Calculated properties

NO adsorption complex on clean Mo(110), coverage 0.89 per nm², intact / RPBE / shortest bond from adsorbate N to surface Mo 2.00 Å